DFT results

Formula	Space group	Case	Theory	Remark	Result	experimental value
LaH3	Fm-3m	-	PBEsol	-	length of lattice vector a 5.501 Å; theoretical density 5.664 g/cm^3; average nearest-neighbor distance 2.382 Å; minimum nearest-neighbour distance 2.382 Å	a = 5.604 Å (cubic, 298 K, extrapolated from high temperature data), density = 5.36 g/cm³ (face-centred cubic)
Nb2CrCN2	Imm2	(010) face, 8.6 Å film	LDA	-	electronic DOS in a window of about ±0.2 eV centered on the Fermi energy 0.583 states/eV per atom; DOS spin polarization near EF 12.74 %; largest atomic spin magnetic moment 2.913 Bohr magnetons	-
CaCdAsCl	P-6m2	(11-20) face, 7.0 Å film	PBE	-	VBM depth below vacuum 4.50 eV	-
wurtzite InSb	P6_3mc	(11-20) face, 9.4 Å film	HSEsol	-	VBM depth below vacuum 5.22 eV	InSb (F-43m): ionisation energy = 4.77 eV (photothreshold)
tantalum oxide Ta2O5	Cmmm	(010) face, 6.4 Å film	r2SCAN	doubtful: it includes the strain energy of another functional's geometry	surface energy γ 0.78 J/m²	-
niobium tungsten telluride NbWTe4	-	2D sheet, under +3% of biaxial strain in its plane	PBEsol	-	workfunction 5.08 eV	-
cubic GaAs	-	(110) face, 12.2 Å film	Tersoff (force field)	-	surface energy γ 0.92 J/m²	surface energy = 0.86 J/m² (zinc-blende, (110) face)
molybdenum iron phosphide MoFeP	Pnma	(100) face, 5.9 Å film	PBE	doubtful	workfunction 4.77 eV	-
tantalum niobium tungsten oxide Ta2NbWO8	Imm2	-	PBE	-	electronic DOS in a window of about ±0.4 eV centered on the Fermi energy 0.389 states/eV per atom	-
Ge2SiN4	Cc	-	PBE	-	length of lattice vector a 6.788 Å; lattice parameter b 9.527 Å; unit cell dimension c 5.835 Å	-
Ga5P3As2	R3m	(11-20) face, 3.9 Å film	PBEsol	-	CBM depth below vacuum 3.78 eV	-
Os4Cd3Si3	C2/m	(100) surface, 14.0 Å film	PET-MAD-S 1.6 (machine-learned potential)	-	surface energy γ 1.29 J/m²	-